{"formula": "amorphous GaZnO_x (Ga/Zn = 1/1)", "case": "Ga atom (bonded to 4 O; 3.43 Å from the defect) at interstitial H (charge -1; as a hydroxyl; nearest metals Zn at 2.2 Å, Zn at 2.3 Å, Zn at 2.4 Å, Zn at 2.5 Å and Zn at 2.8 Å)", "xc": "DFT (r2SCAN)", "remark": "not checked against measurements; a learned potential made the glass; metals trap two of the electrons; includes a lasting rearrangement of the glass; without the cell's charged background, about 0.2 eV higher per unit of positive charge; with the core hole its sign may differ", "initial-state Ga 1s binding energy relative to the average for gallium in the defect-free film [eV]": -0.30, "initial-state contribution to the Ga 1s binding energy shift, referenced to the same atom with no defect present [eV]": -0.17}
{"formula": "amorphous InGaO_x (In/Ga = 3/1)", "case": "Ga atom (neighbours O at 1.78, 1.83, 1.84 and 1.93 Å; nearest metal In at 3.02 Å), defect-free, quenched sample 6", "xc": "DFT (r2SCAN)", "remark": "not checked against measurements; a learned potential made the glass", "initial-state Ga 1s binding energy relative to the average for gallium in the defect-free film [eV]": -0.04}
{"formula": "amorphous In-Ga oxide (In:Ga = 1:5)", "case": "Ga atom (bonded to 4 O; 3.75 Å from the defect) at interstitial H (charge -1; as H on metal; nearest metals Ga at 1.6 Å, Ga at 2.3 Å, Ga at 2.4 Å, Ga at 2.8 Å and Ga at 3.0 Å)", "xc": "DFT (r2SCAN)", "remark": "not checked against measurements; a learned potential made the glass; usually not the lowest form at this charge; without the cell's charged background, about 0.2 eV higher per unit of positive charge; with the core hole its sign may differ", "initial-state Ga 1s binding energy relative to the average for gallium in the defect-free film [eV]": -0.77, "initial-state contribution to the Ga 1s binding energy shift, referenced to the same atom with no defect present [eV]": -0.04}
{"formula": "amorphous In-Ga-Zn-O (In:Ga:Zn = 1:4:1)", "case": "Ga atom (bonded to 5 O; 3.75 Å from the defect) at interstitial H (charge +1; as a hydroxyl; nearest metals Ga at 2.3 Å, Zn at 2.3 Å, Ga at 2.4 Å, Ga at 2.5 Å and In at 2.8 Å)", "xc": "DFT (r2SCAN)", "remark": "not checked against measurements; a learned potential made the glass; without the cell's charged background, about 0.2 eV higher per unit of positive charge; with the core hole its sign may differ", "initial-state Ga 1s binding energy relative to the average for gallium in the defect-free film [eV]": -0.34, "initial-state contribution to the Ga 1s binding energy shift, referenced to the same atom with no defect present [eV]": 0.11}
{"formula": "amorphous Ga-Zn oxide (Ga:Zn = 2:1)", "case": "Ga atom (bonded to 4 O; 3.50 Å from the defect) at interstitial H (charge -1; as H on metal; nearest metals Ga at 1.6 Å, Zn at 1.8 Å, Zn at 3.0 Å, Ga at 3.4 Å and Ga at 3.4 Å)", "xc": "DFT (r2SCAN)", "remark": "not checked against measurements; a learned potential made the glass; usually not the lowest form at this charge; without the cell's charged background, about 0.2 eV higher per unit of positive charge; with the core hole its sign may differ", "initial-state Ga 1s binding energy relative to the average for gallium in the defect-free film [eV]": -0.55, "initial-state contribution to the Ga 1s binding energy shift, referenced to the same atom with no defect present [eV]": -0.08}
{"formula": "amorphous GaZnO_x (Ga/Zn = 1/2)", "case": "Ga atom (bonded to 4 O; 3.21 Å from the defect) at an O vacancy (charge 0; the missing O was bonded to 1 Ga and 2 Zn; nearest metals Ga at 1.5 Å, Zn at 1.5 Å, Zn at 2.1 Å, Ga at 3.2 Å and Zn at 3.4 Å)", "xc": "DFT (r2SCAN)", "remark": "not checked against measurements; a learned potential made the glass; with the core hole its sign may differ", "initial-state Ga 1s binding energy relative to the average for gallium in the defect-free film [eV]": 0.49, "initial-state contribution to the Ga 1s binding energy shift, referenced to the same atom with no defect present [eV]": 0.02}
{"formula": "amorphous InGaO_x (In/Ga = 1/1)", "case": "Ga atom (bonded to 4 O; 2.67 Å from the defect) at interstitial H (charge +1; as a hydroxyl; nearest metals Ga at 2.4 Å, Ga at 2.7 Å, In at 2.8 Å, In at 2.8 Å and In at 2.8 Å)", "xc": "DFT (r2SCAN)", "remark": "not checked against measurements; a learned potential made the glass; without the cell's charged background, about 0.2 eV higher per unit of positive charge; with the core hole its sign may differ", "initial-state Ga 1s binding energy relative to the average for gallium in the defect-free film [eV]": -0.17, "initial-state contribution to the Ga 1s binding energy shift, referenced to the same atom with no defect present [eV]": 0.23}
{"formula": "amorphous In-Ga-Zn oxide (In:Ga:Zn = 1:3:2)", "case": "Ga atom (bonded to 5 O; to 4 O without the defect; 2.38 Å from the defect) at interstitial H (charge -1; as a hydroxyl; nearest metals Ga at 2.4 Å, Ga at 2.7 Å, Ga at 2.7 Å, In at 2.7 Å and In at 2.8 Å)", "xc": "DFT (r2SCAN)", "remark": "not checked against measurements; a learned potential made the glass; metals trap two of the electrons, and in HSE06 such forms are almost never as stable as charge +1; without the cell's charged background, about 0.2 eV higher per unit of positive charge; with the core hole its sign may differ", "initial-state Ga 1s binding energy relative to the average for gallium in the defect-free film [eV]": 0.20, "initial-state contribution to the Ga 1s binding energy shift, referenced to the same atom with no defect present [eV]": -0.26}
{"formula": "a-Ga2O3", "case": "Ga atom (bonded to 4 O; 3.89 Å from the defect) at an O vacancy holding one H (charge +1; as H on metal; the missing O was bonded to 3 Ga; nearest metals Ga at 1.9 Å, Ga at 2.2 Å, Ga at 2.6 Å, Ga at 2.7 Å and Ga at 2.9 Å)", "xc": "DFT (r2SCAN)", "remark": "not checked against measurements; a learned potential made the glass; without the cell's charged background, about 0.2 eV higher per unit of positive charge; with the core hole its sign may differ", "initial-state Ga 1s binding energy relative to the average for gallium in the defect-free film [eV]": 0.01, "initial-state contribution to the Ga 1s binding energy shift, referenced to the same atom with no defect present [eV]": 0.07}
{"formula": "amorphous Ga-Zn oxide (Ga:Zn = 5:1)", "case": "Ga atom (with a share of the trapped electrons; neighbours O at 1.84, 1.91 and 1.95 Å; nearest metal Ga at 2.39 Å; 2.47 Å from the defect) at interstitial H (charge -1; as a hydroxyl; nearest metals Ga at 2.3 Å, Ga at 2.5 Å, Ga at 2.6 Å, Zn at 2.7 Å and Ga at 2.9 Å)", "xc": "DFT (r2SCAN)", "remark": "not checked against measurements; a learned potential made the glass; metals trap two of the electrons; without the cell's charged background, about 0.2 eV higher per unit of positive charge; with the core hole its sign may differ", "initial-state Ga 1s binding energy relative to the average for gallium in the defect-free film [eV]": -0.06, "initial-state contribution to the Ga 1s binding energy shift, referenced to the same atom with no defect present [eV]": -0.14}
{"formula": "amorphous InGaO_x (In/Ga = 1/2)", "case": "Ga atom (bonded to 5 O; 3.47 Å from the defect) at an O vacancy with two H 3.5 and 4.1 Å away (charge 0; as two H on metals; the missing O was bonded to 1 In and 2 Ga; the metals nearest to the vacant site are Ga at 2.0 Å, In at 2.0 Å, Ga at 2.3 Å, In at 3.0 Å and In at 3.5 Å)", "xc": "DFT (r2SCAN)", "remark": "not checked against measurements; a learned potential made the glass; with the core hole its sign may differ", "initial-state Ga 1s binding energy relative to the average for gallium in the defect-free film [eV]": -0.16, "initial-state contribution to the Ga 1s binding energy shift, referenced to the same atom with no defect present [eV]": -0.53}
{"formula": "amorphous In-Ga-Zn-O (In:Ga:Zn = 2:3:1)", "case": "Ga atom (bonded to 4 O; to 5 O without the defect; 2.45 Å from the defect) at an O vacancy holding one H (charge -1; as H on metal; the missing O was bonded to 2 In and 2 Ga; nearest metals Ga at 1.8 Å, In at 2.4 Å, Ga at 2.5 Å, In at 3.1 Å and In at 3.3 Å)", "xc": "DFT (r2SCAN)", "remark": "not checked against measurements; a learned potential made the glass; it may ionize in a larger cell; metals trap two of the electrons, and in HSE06 such forms are almost never as stable as charge +1; without the cell's charged background, about 0.2 eV higher per unit of positive charge; with the core hole its sign may differ", "initial-state Ga 1s binding energy relative to the average for gallium in the defect-free film [eV]": 0.18, "initial-state contribution to the Ga 1s binding energy shift, referenced to the same atom with no defect present [eV]": -0.23}